Computed values

With BEEF-vdW, we obtain for the (10-10) surface of La2Sc [R32] (7.1 Å film) a calculated band gap of 0.0 eV.

Calculations on Cr$_{3}$VW$_{2}$ (101) [P4/mmm, #123] (11.2 Å thick film) with PBEsol yield a work function of 4.1 eV.